Q: What does DFT (r2SCAN) give for orthorhombic InSn(001) [Pmmn] (20.1 Å film)?
A: The average distance from each atom to its closest neighbor is 3.151 Å, the extent of the slab's atomic coordinates along the surface normal is 18.26 Å and the closest atom–atom distance is 3.113 Å.

Task: estimate the DFT (PBEsol) result for the (110) surface of Mn2FeAl3 [P4/mmm] (6.0 Å film).
Answer: average distance from each atom to its closest neighbor 2.479 Å, extent of the slab's atomic coordinates along the surface normal 4.314 Å and closest atom–atom distance 2.415 Å

Task: estimate the DFT (PBEsol) result for a film with its surfaces parallel to the (010) planes of MoPt₂Si₂Ge (about 9 Å thick (on the ordered crystal's own axes), with V for the outermost Si).
Answer: average distance from each atom to its closest neighbor 2.440 Å, thickness excluding van der Waals radii 8.481 Å and nearest-neighbor distance between a substituted site and the rest of the film 2.451 Å

Task: estimate the DFT (r2SCAN) result for tetragonal HfVGa(100) [P4/nmm] (3.7 Å film).
Answer: average distance from each atom to its closest neighbor 2.566 Å, extent of the slab's atomic coordinates along the surface normal 2.293 Å and closest atom–atom distance 2.420 Å